Simulation summary

## β-Ga2O3 (space group C2/m), Mo on Ga's site, tetrahedral Ga site, charge +1, 2 unpaired electrons, no free-carrier scattering, 1e20 defects/cm³, averaged over directions
HSE06 (partly with r2SCAN force constants) + T-matrix and Boltzmann transport results
remark: the same calculation in r2SCAN missed its lab check on dopants that give free carriers; the defect's scattering is probably a little low; leaves out scattering by the defect's spin or reorientation
LTC at 300 K with a 20 nm boundary MFP: 4.90 W/mK
LTC at 300 K with a 100 nm boundary MFP: 7.04 W/mK
LTC at 300 K with a 1000 nm boundary MFP: 9.67 W/mK

## HfO2 (space group Pca21), interstitial O, net spin 1 μB at charge -1 and 0 μB at charge -2
r2SCAN results
remark: one charge is never the lowest (negative U); from an extrapolated curve; such barriers missed their lab check, and real ones can be far lower
Marcus barrier for conduction-band electron capture by the -1 charge state: 1.00 eV
classical hole-capture energy barrier from the crossing of the configuration-coordinate curves, initial charge -2: 0.00 eV
Marcus barrier for valence-band hole capture by the -2 charge state: 0.01 eV

## ZnO(10-10) (wurtzite), hydroxylated, with 3.0 terminal OH/nm², 3.0 bridging OH/nm² and 3.0 H2O/nm², C atom (in C4H12NSi; bonded to 2 H, N and C; one of 2 alike) of the adsorbed product of the step O-H* + SiH2(NEt2)2 → O-SiH2(NEt2)* + HNEt2, areal coverage of 0.75 per square nanometer
PBEsol ΔSCF on r2SCAN+rVV10 geometries results
remark: not checked against measurements; the product may have lower forms
C 1s BE shift vs. the C bonded to C, N and 2 H in bis(diethylamino)silane vapour: -1.15 eV

## amorphous multicomponent oxide with In, Ga and Zn cations in a mole ratio of 1:1:4, O atom (bonded to 1 In and 3 Zn at 1.99 to 2.21 Å), melt-quench model no. 6, without defects
r2SCAN results
remark: such values missed their lab check; a learned potential made the glass
NQCC C_Q for ¹⁷O: -2.73 MHz
electric field gradient asymmetry parameter: 0.65

## gaseous Co(tBu-dad), name: (1,4-di-tert-butyl-1,4-diazabutadiene)cobalt
binary-encounter-Bethe (BEB) theory on G0W0 levels//ωB97X-D3(BJ) results
remark: not checked against measurements; a ground state's spin is unsure
electron collisional ionisation rate coefficient in a Maxwellian plasma with kT_e = 2 eV: 2.5e-15 m³/s
electron collisional ionisation rate coefficient in a Maxwellian plasma with kT_e = 3 eV: 1.3e-14 m³/s
electron collisional ionisation rate coefficient in a Maxwellian plasma with kT_e = 5 eV: 6.3e-14 m³/s
electron collisional ionisation rate coefficient in a Maxwellian plasma with kT_e = 10 eV: 2.9e-13 m³/s

## interstitial F in amorphous Ga-Zn oxide (Ga:Zn = 1:5), mean over sites
DD-PBE0 results
remark: a learned potential made the glass; not checked against measurements; a lower hop is often missed; one hop doesn't show how mobile it is
minimum migration barrier for a single F hop in the -1 charge state: 0.81 eV

## TiSi2 (space group Cmcm), free-standing 0.95 nm diameter [001] nanowire, 18 atoms per repeat, as Ti6Si12, 300 K, current along the wire
r2SCAN results
remark: not checked against measurements; magnetic here, unlike the bulk, perhaps spuriously; its moments gain little, and may vanish with more k-points
ballistic conductance at E − EF = -0.2 eV: 5.36 G₀
ballistic conductance at E − EF = -0.1 eV: 4.37 G₀
ballistic conductance at E − EF = +0.1 eV: 2.29 G₀
ballistic conductance at E − EF = +0.2 eV: 3.75 G₀

## the reaction COH* → OH* + C* on Al/Ru-terminated RuAl(110)
rev-vdW-DF2 results
remark: not checked against measurements
ΔE_rxn (species adsorbed separately): -0.46 eV

## wurtzite GaN, Ir(Ga) center, lowest-energy structure taken separately for each charge
DD-r2SCAN results
remark: not checked against measurements
algebraically smallest eigenvalue of Pij, the elastic dipole tensor, in the 0 charge state (positive if the crystal expands): 1.8 eV
intermediate principal elastic dipole component, charge 0 (sign convention: positive = expansive): 7.2 eV
maximum eigenvalue of the elastic dipole tensor Pij for q = 0 (positive = expansive): 10.2 eV

## 4H-SiC, nearest-neighbor Ge(Si)–F(C) pair, 4H, q = +3, C site (4 × Si at 1.88–1.90 Å) + Si site (4 × C at 1.89–1.90 Å)
r2SCAN results
remark: such values missed their lab check
C 1s XPS binding energy shift from the pristine host (initial-state approximation, one atom 2.3 Å away from the defect center): 1.60 eV
initial-state EB(defective) − EB(pristine) for C 1s, averaged over 2 atoms 2.4 Å from the defect center: 1.66 eV
Si 2p XPS binding energy shift from the pristine host (initial-state approximation, one atom 2.6 Å away from the defect center): 2.13 eV
initial-state EB(defective) − EB(pristine) for Si 2p, averaged over 2 atoms 2.8 Å from the defect center: 2.08 eV
initial-state EB(defective) − EB(pristine) for C 1s, averaged over 2 atoms 3.2 Å from the defect center: 1.29 eV
initial-state EB(defective) − EB(pristine) for C 1s, averaged over 2 atoms 3.3 Å from the defect center: 1.51 eV

## (2×2)-O/Ir(111), 0.25 ML in fcc hollow sites, band of the skeletal bend at C bonded to three C and Pt (mixed with the Pt-C stretch of CH bonded to two C, Ir and Pt; the lower in wavenumber of 2 such; one mode per cell) at the reacting site after the step Pt(MeCp)Me3 → C9H15Pt* + H* (Pt(MeCp)Me3 dissociates at a C-H bond of the ring's methyl), cell covering 1.0 square nanometres
r2SCAN+rVV10 results
remark: not checked against measurements; the product may have lower forms
IR band intensity per simulation cell (electric field along the surface normal): 10 km/mol

## extra Ir atom in ordinary-density amorphous SiO2 built by bond switching, charge +1, Fermi level at the gap centre, ⟨lowest-energy site⟩ averaged over the simulation cells
HSE06 on r2SCAN geometries results
remark: not checked against measurements; the glass is a bond-switching model
solution energy (atomic Ir reference): -1.36 eV

## WN (space group Pm-3m, cubic), single additional Ir atom, having replaced one W by kick-out, that W pushed off its site
r2SCAN results
partial charge on iridium from Bader analysis: 0.46 e
local magnetic moment on Ir: 0 Bohr magnetons
defect relaxation volume: 7.6 Å3
shortest Ir-N interatomic distance: 2.02 Å

## H-substituted α-Ga2O3 (R-3c, 1.04% H on the O site, 6.5×10²⁰ cm⁻³), regularly spaced neutral dopants, constrained to the pristine r2SCAN cell, no SO coupling
LAK on r2SCAN geometries results
remark: the same calculation in HSE06 missed its lab check
theoretical Δ(EC − EV) on doping for the host-like band edges: 0.083 eV

## amorphous multicomponent oxide with In, Ga and Zn cations in a mole ratio of 4:2:3, O atom (bonded to 2 In and 2 Zn; 3.68 Å from the defect) at an O vacancy (charge +2; the missing O was bonded to 1 In, 1 Ga and 1 Zn; nearest metals In at 2.3 Å, Zn at 2.7 Å, Zn at 2.7 Å, Ga at 3.2 Å and Ga at 3.4 Å)
r2SCAN results
remark: not checked against measurements; a learned potential made the glass; includes a lasting rearrangement of the glass; without the cell's charged background, about 0.2 eV higher per unit of positive charge; with the core hole its sign may differ
O 1s binding energy shift without final-state effects, relative to the O average in the defect-free film: -0.01 eV
defect-induced initial-state shift in the O 1s binding energy of the same atom: -0.06 eV

## alpha-Al2O3, nearest-neighbor C(O)–C(O) pair, charge 0, spin 1, about C1 symmetry, nucleus: Al with 5 O at 1.86 to 2.01 Å and 1 C at 1.98 Å, 1.98 Å from the atom with the most spin, mean of 2 alike
PBEsol on HSE06 geometries results
²⁷Al nuclear quadrupole coupling constant (NQCC): -7.14 MHz
net unpaired spin inside the atomic Voronoi polyhedron: 0.068 electrons